SnNiRu₂ in P4/mmm, No. 123 | PBEsol | average DOS within approximately ±0.2 eV of the Fermi level: 0.723 states/eV per atom | mean Fermi speed: 3.331 10⁵ m/s